Computed values

Crystal  Space group  System  Functional  E(ε) − E(0) [meV per atom]  Direction-averaged in-plane stress σ_ip (positive for tension) [GPa]
Xe  P63/mmc  -1.2% biaxial strain in the (0001) plane  r²SCAN+D3(BJ)  0.431  -0.097
Mn7Ni  Pmmm  +4.5% biaxial strain in the (001) plane  SevenNet-0 (machine-learned potential)  11.00  3.150